Calculated properties

Within r2SCAN+rVV10, a rosiaite-type PbSb2O6(10-11)/rhombohedral Al2O3(01-12) junction is found to have a W_sep of 1.67 J/m^2, a shortest film–substrate distance of 1.80 Å and an interfacial dipole energy of 0.455 eV.

Within r2SCAN+rVV10, Fm-3m Al(100) on R-3c NdAlO3(01-12), fit 3 (remark: this method failed a lab check: work of separation) is found to have a W_sep of 1.66 J/m^2.